Simulation summary

crystal; space group; system; functional; result
InSc4N5; I4/m; -; PBEsol; mean electron mass 0.55 electron masses
hexagonal ordered NaSe0.5S0.5; P63mc; -1.6% (10-10) biaxial strain; HSE06; computed band gap 1.89 eV